Q: What does r2SCAN give for CoY (space group #62)?
A: The Bader partial charge averaged over Y sites is 1.48 e and the Bader partial charge averaged over Co sites is -1.48 e.